compound  system  method  remark  result
amorphous TeO2  reaction Te-O + H2O → Te-OH + H-O of one molecule with one Te-O bond, at one 1.88 Å bond picked for a low product, with the attacked Te bonded to 3 O, and the leaving O to 2 Te at an angle of 129° to the bond, in the product  r2SCAN+rVV10  a learned potential made the glass; the molecule splits at another bond first; the attacked bond doesn't fully break  distance between the attacked Te and the leaving O 2.00 angstrom; distance from the molecule-derived O to the attacked Te site 1.98 angstrom; distance d(O–H) between the molecule's O and the H being transferred 2.31 angstrom; d(O_leaving–H_transferred) 0.98 angstrom
gas-phase protolysis Cu(dmap)2 + (CH3)2NNH2 → Cu(CH3N(CH3)NH)(dmap) + Hdmap  Hdmap: 1-dimethylamino-2-propanol, dmap: 1-dimethylamino-2-propoxide  ωB97M-V//ωB97X-D3(BJ)  this method missed its lab check on activation energies; the saddle lies below the separated products  H(TS) − H(separated reactants) at 298 K on the doublet (S = 1/2) surface 15.5 kJ/mol